Simulation summary

Within DFT (PBEsol), Zn at the Σ5 (210)[001] symmetric tilt grain boundary in fcc Rh (areal solute density 1.24 atoms/nm²) (remark: the same calculation in r2SCAN missed its lab check) is found to have a strongest-binding-site segregation energy, relative to the most stable site in bulk Rh (negative if bound) of -0.32 eV.